[PBEsol+DMFT on the frontier bands at 600 K, paramagnetic] Ru₂ZnO₄ (Fd-3m, cubic), kelvin: 600: paramagnet's gap by DMFT on the frontier bands = 0.0 eV, mass enhancement by DMFT on the frontier bands = 3.4, electronic heat capacity coefficient γ by DMFT on the frontier bands, per formula unit = 135.0 mJ/(mol K²), paramagnet's lasting local moment along one axis by DMFT on the frontier bands = 0.8 μB, instantaneous local moment along one axis by DMFT on the frontier bands = 1.02 μB
[PBEsol+DMFT on the frontier bands at 600 K, paramagnetic] TiOBr (Pmmn, orthorhombic), kelvin: 600: paramagnet's gap by DMFT on the frontier bands = 2.3 eV, paramagnet's lasting local moment along one axis by DMFT on the frontier bands = 1 μB, instantaneous local moment along one axis by DMFT on the frontier bands = 1 μB; vs lab value: TiOBr (Pmmn): band gap = 1.65 eV (bulk)
[r2SCAN+DMFT on the frontier bands at 600 K, paramagnetic] Li4CoTiO6 (P2/m), bands: r2scan, kelvin: 600: paramagnet's gap by DMFT on the frontier bands = 1.2 eV, paramagnet's lasting local moment along one axis by DMFT on the frontier bands = 1 μB
[PBEsol+DMFT on the frontier bands at 600 K, paramagnetic] WCoLaNaO₆ (P2₁, monoclinic), kelvin: 600: paramagnet's gap by DMFT on the frontier bands = 1.2 eV, paramagnet's lasting local moment along one axis by DMFT on the frontier bands = 3 μB, instantaneous local moment along one axis by DMFT on the frontier bands = 2.99 μB